Calculated properties

CaCr2HfO6 (space group R3, no. 146) | r2SCAN+U | shortest Cr–O distance 1.96 angstrom | shortest Hf–O distance 2.06 angstrom | shortest Ca–O distance 2.25 angstrom
Ba2Sr2Zn (space group I4/mmm, no. 139) | r2SCAN | shortest Ba–Zn distance 3.52 angstrom | NN Sr–Sr separation 4.19 angstrom